Simulation summary

Q: What does r2SCAN meta-GGA give for decohesion between adjacent (210) planes in nickel monoaluminide (Pm3̄m) (fracture surfaces ending in Ni and Al layers respectively, originally 0.64 Å apart)?
A: The number of broken bonds per unit area is 76.5 per nm² and the longitudinal elastic constant normal to the plane is 292 GPa.

Q: What does r2SCAN meta-GGA give for decohesion between adjacent (110) planes in beryllium selenide (F4̄3m) (separated between two adjacent mixed Be–Se layers, originally 1.83 Å apart)?
A: The number of broken bonds per unit area is 10.6 per nm² and the longitudinal elastic constant normal to the plane is 164 GPa.

Task: estimate the r2SCAN meta-GGA result for decohesion between adjacent (0001) planes in scandium (P6₃/mmc) (split where the atomic layer spacing is 2.59 Å) (remark: a lower, probably false magnetic state was set aside).
Answer: number of broken bonds per unit area 31.2 per nm² and longitudinal elastic constant normal to the plane 97 GPa

Task: estimate the r2SCAN meta-GGA result for decohesion between adjacent (110) planes in copper dialuminide (I4/mcm) (C16 structure, cleaved between planes 1.35 Å apart, 1 Al per surface cell in the outer layer of one face and 2 Al per cell on the other).
Answer: number of broken bonds per unit area 44.2 per nm² and longitudinal elastic constant normal to the plane 206 GPa